CuTe on Si(110) by r2SCAN => interface energy 0.92 J m⁻²
CaSi on AlP(001) by r2SCAN => interface energy 0.07 J m⁻²
Cmc21 SrBi2Ta2O9(100) on P-43m Cu3NbS4(100) by r2SCAN+rVV10 with HSE06 band edges => VBO (SrBi2Ta2O9 relative to Cu3NbS4) -1.41 eV, CBO (SrBi2Ta2O9 relative to Cu3NbS4) -0.26 eV
P-6m2 NbN(10-10) on Fm-3m CaS(100) by r2SCAN+rVV10 => shortest nearest-neighbour distance across the interface 2.99 Å, interface dipole (ID) 0.54 eV